Calculated properties

Pb3SeSI2 (Cm), 1 + 1 superlattice by TASK -> calculated band gap 2.46 eV
NbNi2 (Immm) by SevenNet-0 (machine-learned potential) -> Debye temperature from elastic wave velocities 328.5 K
Y4PdPtAl2 (Pmm2), 1 + 1 superlattice by HSE12 -> calculated band gap 0.00 eV
Ca6Mg2CN (P4/mmm), 1 + 1 superlattice by r2SCAN -> calculated density 1.992 g/cc, mean distance to the closest neighbouring atom 2.730 angstrom, lattice parameter a 5.091 angstrom, lattice parameter c 10.13 angstrom, mean nearest-neighbour (NN) distance of nitrogen for a coordination number of 6 2.520 angstrom, mean nearest-neighbour (NN) distance of carbon for a coordination number of 6 2.563 angstrom
CuAl2Ru2 (P4/m), 1 + 1 superlattice by PBEsol -> atomic volume 13.1 Å³/atom
MnRhZn2 (P4/mmm) by AM05 -> total magnetic moment per atom 0.98 Bohr magnetons per atom
Ti2PSe2, sheet by TM (remark: doubtful: it includes the strain energy of another functional's geometry) -> enthalpy of formation -1.17 eV per atom
ZrSeHI, ultrathin sheet, two layers, parallel, Se over Zr by HLE17 (remark: doubtful) -> E_vac − E_CBM 4.01 eV